Compound	Space group	Method	Average volume per atom [Å³ per atom]
rhombohedral CaNbO3	R3c	DFT (PBEsol)	12.3